Computed values

Ag at the Cu(111)/α-Al2O3(0001) coincidence interface with O-terminated α-Al2O3, solute on an Cu site 2.7 Å from the interface, one per 0.72 nm², 13:4 cell match, 13.9° rotation, Al2O3 strain -4.2% and -4.2% by r2SCAN (remark: not checked against measurements; an idealized interface, with no sites tried inside the Al2O3; the host has moments that may be an artifact) => segregation energy relative to a substitutional site in bulk Cu (negative = favorable segregation) -0.10 eV
hexagonal La2O3 in P-3m1, N on O's site next to interstitial H, charge +1, spin 1/2, on the O site with 6 La at a mean 2.73 Å, about C1 symmetry, nucleus: La with 6 O at 2.31 to 2.79 Å and 1 N at 2.80 Å, 2.8 Å from the atom with the most spin by PBEsol on HSE06 geometries (remark: this charge is never the stable one; another electronic state than HSE06's; the isotropic part lacks core polarization) => ¹³⁹La isotropic hyperfine coupling constant -7.01 MHz, ¹³⁹La dipolar hyperfine term A_dip (A∥ = A_iso + 2A_dip) 8.75 MHz
α-AlF3(01-12) at the hexacoordinated surface site, reaction Al* + 3 F* + 3 C2H6(g) → Al vacancy + Al(C2H5)3(g) + 3 HF(g) at a top Al atom (originally bonded to 6 F), 1.92 nm² supercell by RPBE//r2SCAN+rVV10 (remark: r2SCAN+rVV10 missed its lab check on which materials etch) => overall reaction energy, normalized per atom removed 9.31 eV
SiGe oxide etching by aqueous H3PO4 plus H3O⁺ (cluster Si(OH)3-OGe(OH)3, Si-O bond broken), microsolvated by 3 additional H2O, c(preassociated etchant) = 1 mol/L, associative path by LC-ωPBE-D3(BJ)/SMD//B3LYP-D4 (remark: this method missed its lab check; in ωB97M-V/SMD it lies below a neighboring minimum, so is no barrier from that side) => G(TS1) − G(separated reactants) for Si–O formation at 25 °C 47.5 kJ/mol, Gibbs energy ΔG of the Si–O bond-breaking transition state TS3 at 25 °C referenced to infinitely separated reactants 57.0 kJ/mol
the reaction MoOCl4(g) + 7/3 SiH3CH3(g) → MoSi2(s) + 1/3 SiCl3CH3(g) + CO(g) + 3 H2(g) + CH4(g) + 3 HCl(g) by optB88-vdW//rev-vdW-DF2 (remark: this method missed its lab check, putting depositions too far uphill) => electronic energy change of the reaction, ΔE 1.03 eV, Gibbs free energy change at 200 °C for gaseous reactants and products each at 1 bar -2.07 eV, Gibbs free energy change at 300 °C for gaseous reactants and products each at 1 bar -2.64 eV, Gibbs free energy change at 400 °C for gaseous reactants and products each at 1 bar -3.22 eV
amorphous InGaZnO_x (In/Ga/Zn molar ratio 10/1/1), O atom (bonded to 3 In and 1 Ga; 2.88 Å from the defect) at an O vacancy with one H 3.6 Å away (charge -1; as H on metal; the missing O was bonded to 3 In and 1 Zn; the metals nearest to the vacant site are In at 1.7 Å, In at 2.0 Å, In at 2.3 Å, In at 3.5 Å and In at 3.9 Å) by LAK on r2SCAN geometries (remark: such values missed their lab check; a learned potential made the glass; it may ionize in a larger cell; metals trap two of the electrons, and in HSE06 such forms are almost never as stable as charge +1) => oxygen-17 quadrupolar coupling C_Q -3.03 MHz
a-Ga-Zn-O (cation ratio Ga:Zn = 1:2), O atom (bonded to 1 Ga and 2 Zn; 3.07 Å from the defect) at interstitial H (charge -1; as H on metal; nearest metals Zn at 1.7 Å, Zn at 1.8 Å, Zn at 2.7 Å, Zn at 3.0 Å and Zn at 3.3 Å) by LAK on r2SCAN geometries (remark: such values missed their lab check; a learned potential made the glass; usually not the lowest form at this charge; includes a lasting rearrangement of the glass) => oxygen-17 quadrupolar coupling C_Q 4.34 MHz
gaseous InF3(SMe2), name: (dimethyl sulfide)trifluoroindium by binary-encounter-Bethe (BEB) theory on G0W0 levels//ωB97X-D3(BJ) (remark: not checked against measurements) => 100 eV total electron ionisation (EI) cross-section 16.5 Å², 200 eV total electron ionisation (EI) cross-section 14.2 Å², 500 eV total electron ionisation (EI) cross-section 8.96 Å², 1000 eV total electron ionisation (EI) cross-section 5.61 Å²
reaction SiCH2CHCH2* → CH2CHCH2* + Si* on Ni/Si-terminated NiSi(010) (axes b < a < c) by r2SCAN+rVV10//rev-vdW-DF2 (remark: not checked against measurements) => ΔE_rxn (species adsorbed separately) -0.19 eV
reaction of Hf(CH3O)4 with CH3SH to form Hf(CH3O)3(CH3S) and CH3OH in the gas phase by PW6B95-D3(BJ)//ωB97X-D3(BJ) (remark: the same calculation in ωB97M-V missed its lab check on transition metals' reaction enthalpies) => reaction enthalpy ΔH_r (298 K) 45.2 kJ/mol
adsorbate-free W(110), C atom (in C5H13O2Si; bonded to 2 H and 2 C) of reacted Si(nPr)(OMe)3 (split into C5H13O2Si (on W) and CH3O (on W)), surface coverage 0.67 nm⁻² by r2SCAN on r2SCAN+rVV10 geometries (remark: other products may be lower; a charge-transfer final state, so the main line may lie higher) => Q_Bader of C (final state, incl. core-hole charge) -1.07 e, number of electrons gained by the adsorbate on core-hole formation from Bader analysis, which overestimates the charge transfer 0.45
inward diffusion of N at the Mo(111) surface, the most weakly bound atom of an adsorbed layer of 5.8 N atoms/nm² (3 per cell), with the others left on the surface, from its most stable site up to 2.15 Å deep to that 2.15 to 4.3 Å deep by RPBE on rescaled rev-vdW-DF2 geometries (remark: not checked against measurements) => effective barrier for the overall process, ZPE not included 1.50 eV
the second transition state in the aqueous cleavage of the Si-O bond of Si(OH)3-OH by acid hydrolysis with H3O⁺, 1 further explicit water, etchant at 1 mol/L, associative path; at this point: Si-O breaks and H transfer by B3LYP-D4/C-PCM => Si-O bond distance (bond to the leaving group) 2.333 angstrom, magnitude of the imaginary vibrational frequency 148 cm-1
amorphous In-Zn oxide (In:Zn = 1:5), Zn atom (bonded to 5 O and 1 H; to 4 O without the defect; 2.13 Å from the defect) at an O vacancy with one H 4.0 Å away (charge -1; as H on metal; the missing O was bonded to 4 Zn; the metals nearest to the vacant site are In at 1.9 Å, Zn at 2.0 Å, Zn at 2.0 Å, Zn at 2.0 Å and In at 3.2 Å) by LAK on r2SCAN geometries (remark: such values missed their lab check; a learned potential made the glass; it may ionize in a larger cell; metals trap two of the electrons, and in HSE06 such forms are almost never as stable as charge +1) => zinc-67 quadrupolar coupling C_Q -17.8 MHz
additional Cl atom in a-Ti35Al15N50, in one cell, at the most stable site, with nearby atoms Al 2.47, Ti 2.47, Ti 2.57, Al 2.74, N 2.79, N 2.83 Å away, without zero-point energy by RPBE on rescaled r2SCAN geometries (remark: not checked against measurements; the glass itself settled at a site, which makes this unsure; a cell of the glass isn't fully settled; a most stable site has a host atom moved to another place, and a lower one may have been missed; a learned potential made the glass) => solution energy E_s per dissolved atom at the energetically preferred site, from Cl2 gas -1.41 eV
a 4-atom Ru cluster on Si(111), with one CH3 on each top Si atom, lowest form found, unreacted with the surface by PBEsol (remark: the same calculation in r2SCAN+rVV10 missed its lab check; may include a change of the surface itself; an atom lies within the surface; the lowest form lies wholly beneath the top layer; the flat form isn't level) => energy per atom relative to the bulk metal 0.48 eV, binding energy per atom relative to free atoms (positive = bound) 7.28 eV, energy cost of dividing into two surface-bound clusters with 2 and 2 atoms 2.37 eV
amorphous InGaZnO_x (In/Ga/Zn molar ratio 3/2/1), O atom (bonded to 1 In, 1 Ga and 1 Zn; 2.61 Å from the defect) at an O vacancy (charge +2; the missing O was bonded to 1 In, 2 Ga and 1 Zn; nearest metals In at 2.3 Å, Zn at 2.4 Å, Ga at 2.6 Å, Ga at 2.7 Å and Ga at 3.1 Å) by LAK on r2SCAN geometries (remark: such values missed their lab check; a learned potential made the glass) => oxygen-17 quadrupolar coupling C_Q 2.56 MHz
Al2O3 on Si(001), Al atom (bonded to 4 O at 1.82 to 2.04 Å and 1 Al at 2.78 Å; 1.6 Å from the defect's centre; 2.5 Å into the amorphous Al2O3 from the interface) at an O vacancy (charge 0; 2.8 Å into the amorphous Al2O3 from the interface) in a stack by r2SCAN ΔSCF on HSE06 geometries (remark: atoms' shifts narrowly missed their lab check; one small model of the interface; the frozen core made Al's shifts 12% off in test molecules) => defect-induced shift in the Al 2p binding energy of the same atom -0.46 eV
cubic SrTiO3 in Pm-3m, Pb on Ti's site by r2SCAN with HSE06 band edges (remark: a charge may not be stable) => most positive stable charge state 0.00 e, lowest value of q among the stable charge states -2 e
thermal atomic layer deposition of Al3Ti from sequential pulses of Ti(CH3)Cl3, Al(N(CH3)2)3 and H2 on the Al-terminated Al3Ti(110) surface, doses: 10 Pa for 2 s then 100 Pa for 10 s then 100 Pa for 10 s, with 5 s purges by a mean-field microkinetic model on r2SCAN+rVV10//rev-vdW-DF2 (worse than guessing on published processes) (remark: this model missed its lab check; growth from the precursor alone may be false; the model has no sink for the precursor's carbon, so any that stays limits growth; saturation is unsure, as dense layers rebuild the surface; no growth of Al3Ti, with solid TiC favoured; that may be false, as this functional puts deposition too far uphill) => net Al GPC at 100 °C 0.00 atoms/nm²
(01-12)-oriented InF3 surface, ligand transfer F* + SiCl(CH3)3 → Cl* + SiF(CH3)3, which hands Cl to a top In atom (originally bonded to 6 F), 1.17 nm² supercell by rev-vdW-DF2//r2SCAN+rVV10 (remark: not checked against measurements) => energy of the most stable bound configuration located relative to reactants at infinite separation -1.25 eV, reaction energy from the most stable bound state found to the separated products 0.54 eV
monoclinic ZrO2 in P21/c, interstitial C, net spin 1 μB at charge +3 and 0 μB at charge +2, in a metastable form at charge +2 by DD-r2SCAN (remark: one charge is never the lowest (negative U)) => mass-weighted structural difference ΔQ = (Σ m_i ΔR_i²)^½ between charge states +3 and +2 2.56 amu^½ Å, largest atomic displacement between the +3 and +2 charge states 0.31 angstrom
amorphous InGaZnO_x (In/Ga/Zn molar ratio 1/2/1), O atom (bonded to 1 In, 1 Ga and 1 Zn; 2.93 Å from the defect) at an O vacancy with one H 2.3 Å away (charge -1; as H on metal; the missing O was bonded to 1 In, 2 Ga and 1 Zn; the metals nearest to the vacant site are Ga at 1.6 Å, In at 1.7 Å, Ga at 2.5 Å, Zn at 2.6 Å and In at 3.7 Å) by r2SCAN (remark: not checked against measurements; a learned potential made the glass; metals trap two of the electrons, and in HSE06 such forms are almost never as stable as charge +1; without the cell's charged background, about 0.2 eV higher per unit of positive charge; with the core hole its sign may differ) => ΔE_B(O 1s, initial state) with respect to the pristine-film O average -0.15 eV, initial-state O 1s core-level shift (CLS) from the same atom's binding energy in the pristine structure -0.31 eV
clean (001) surface of Si0.5Ge0.5, 2×1-reconstructed, band of the Si-H stretch of SiH bonded to two Ge and Si (one mode per cell) at the reacting site after the step Si2H6(g) → Si2H5* + H* (at the two atoms of one dimer (bare Si and bare Si)), 2.5 nm² surface cell by rev-vdW-DF2 (remark: not checked against measurements; the product may have lower forms) => IR intensity per cell with the field normal to the surface 9.8 km/mol
o-hafnium dioxide in Pca2_1, H interstitial defect complexed with Hf-site Ti (H_i–Ti_Hf), charge -3, spin 1, about C1 symmetry, nucleus: Ti with 7 O at 2.18 to 2.41 Å, part of the defect and with the most spin by r2SCAN on HSE06 geometries (remark: transition-metal guests' couplings missed their lab check; much of the isotropic part may be the PAW potential's error; the electron may be partly the host's own; the orbital term is left out, and may be large; in a test radical the isotropic part was over 25% off the all-electron value) => A_iso(⁴⁷Ti) 19.4 MHz
β-Si3N4(0001) (NH2: 6.0 nm⁻², NH: 6.0 nm⁻²), band of the Hf-N stretch of NH2 bonded to Hf (mixed with the motion of the slab's own bonds; the higher in wavenumber of 2 such; one mode per cell) at the reacting site before the step N-HfCl(NH2)2* + NH3 → N-Hf(NH2)3* + HCl (earlier: HfCl4 binds at N-H and loses Cl as HCl, then NH3 replaces the grafted group's Cl with NH2, releasing HCl (twice)), 1.5 nm² surface cell by r2SCAN+rVV10 => average bond length for the stretching mode 2.080 angstrom, bond-parallel Cartesian force constant k_∥ between the two bonded atoms 13.9 eV/Å²
CuInP2S6-type monolayer of CuAlP2Se6, in a form with the mobile ion in the middle plane, moved towards the phosphorus, on the polar form's lattice by PBEsol (remark: not checked against measurements) => total energy referenced to the polar configuration 0.64 meV per 10-atom cell
polar orthorhombic (Pca21) Hf0.5Zr0.5O2 with La on 12.5% of the cation sites and compensating vacancies on 3.12% of the O sites, (111) film at +2% biaxial strain, one quasi-random Hf14Zr14La4O62 cell, lowest unconstrained path found for polarization reversal in 32 formula units by HSE06 on r2SCAN+rVV10 geometries (remark: the polar phase is strongly distorted; the saddle is unconfirmed) => calculated energy band gap (at the transition state) 5.12 eV
post-reactive complex in the gas-phase abstraction reaction of Ta(CH3O)5 with NH2 to give Ta(CH3O)4(HCHO) and NH3, 2S+1 = 2 by PW6B95-D3(BJ)//ωB97X-D3(BJ) (remark: not checked against measurements) => enthalpy change from the free reactants at 298 K -128.1 kJ/mol
amorphous InGaZnO_x (In/Ga/Zn molar ratio 1/4/1), Ga atom (bonded to 5 O; to 6 O without the defect; 2.31 Å from the defect) at an O vacancy holding two H (charge 0; as two H on metals; the missing O was bonded to 1 In, 1 Ga and 2 Zn; nearest metals Zn at 1.9 Å, Zn at 2.0 Å, In at 2.2 Å, Ga at 2.3 Å and Ga at 3.6 Å) by r2SCAN (remark: such values missed their lab check; a learned potential made the glass; includes a lasting rearrangement of the glass) => ⁷¹Ga quadrupole coupling C_Q (eQV_zz/h) -9.1 MHz, electric field gradient asymmetry parameter 0.85
monoclinic gallia, Ga-site Na (Na_Ga), at the Ga site with 6 O neighbors (average distance 2.00 Å), spin moment 1 μB in the -1 charge state and 0 μB in the -2 charge state by HSE06 + one-dimensional multiphonon theory (remark: the carrier changes its orbital on the way; the host also self-traps holes; from an extrapolated curve; near or past the s-wave limit, so it only shows fast capture; such values missed their lab check badly, and real capture can be far faster) => direct NMP hole capture cross section, 300 K, charge state -2 2.3e-13 cm², direct NMP hole capture cross section, 150 K, charge state -2 3.7e-13 cm², direct NMP hole capture cross section, 450 K, charge state -2 1.9e-13 cm², direct multiphonon hole capture coefficient at 300 K for the defect in charge state -2 1.4e-06 cm³/s, E_a of the hole-capture cross-section σ_p(T) around 300 K (initial charge state q = -2) -0.01 eV
reaction AlCl3* → AlCl2* + Cl* on Al-terminated θ-CuAl2(001) precovered with 2.2 dmap per nm², 1.83 nm² cell, dmap: 1-dimethylamino-2-propoxide by harmonic transition-state theory on optB88-vdW//rev-vdW-DF2 (remark: the same calculation in rev-vdW-DF2 missed its lab check on clean surfaces' barriers; the surface itself rearranges; the layer rearranges into a higher form than its reference, and a lower one may exist; may be too fast, as any rise to the separated fragments isn't counted) => base-10 logarithm of the forward reaction rate constant in s⁻¹ at 200 °C 6.5, base-10 logarithm of the forward reaction rate constant in s⁻¹ at 300 °C 7.6, base-10 logarithm of the forward reaction rate constant in s⁻¹ at 400 °C 8.3